{"formula": "F_O defect in melt-quenched amorphous InGaZnO4 (quench rate: 270 K/ps)", "case": "O site with Zn–O = 1.93 Å and In–O = 2.06, 2.13 Å before defect formation", "xc": "r2SCAN", "remark": "a learned potential made the glass; not checked against measurements; one site in one model; in a larger cell the conduction band may take its electrons", "transition level below conduction band (+1/-1) [eV]": -1.20}